Calculated properties

formula & symmetry & case & method & remark & ΔE_f [eV] \\
\hline
ThK4O4 & C2/m & neutral K vacancy (5-fold site), 27-atom cell, μ_i = μ_i(pure element) & MACE-MPA-0 (machine-learned potential) & - & 2.25 \\
CuAg7 & I4/mmm & neutral O interstitial defect, 32-atom supercell, Ag-rich conditions & PBEsol & doubtful & 0.26 \\
Zn5CdMg2O8 & P3m1 & neutral Zn vacancy (site 2 of 5), 64-atom cell, μ_i = μ_i(pure element) & HSE06 & doubtful: it includes the strain energy of another functional's geometry & 6.81 \\
AlGa5As2Sb4 & Pmm2 & neutral antisite Ga on the Sb sublattice (site 4 of 4), 24-atom cell, μ_i = μ_i(pure element) & PET-OMat-S (machine-learned potential) & - & 1.31 \\